The recoil ejection of Mg from the surface of hydroxylated MgO(111), with 13.1 bridging OH per nm² (kick along the outward normal to the Mg atom, which has 6 Mg-O bonds to the surface and lies 2.02 Å below the highest atom, 0.91 nm² cell at 0 K, one trajectory after a recoil of 22.13 eV) was studied in r²SCAN molecular dynamics, where its maximum force opposing ejection of the Mg atom equals 5.80 eV/Å, its height of the Mg atom above its initial position when the force peaks equals 0.72 angstrom, its ejection angle from the surface normal as the Mg clears the surface equals 0 deg, its lateral kinetic energy of the Mg atom as it clears the surface equals 0.00 eV, its total kinetic energy of the slab atoms at the moment the Mg comes clear equals 2.59 eV and its maximum atomic displacement in the slab as the Mg atom clears the surface equals 1.82 angstrom.